First-principles data

Formula	Symmetry	Method	Remark	E_mix (ref. TaSe₃ and TaS₃, both P21/m) [meV/atom]
monoclinic ordered TaSe₁.₅S₁.₅	Pm	r2SCAN+rVV10	doubtful: it includes the strain energy of another functional's geometry	10.87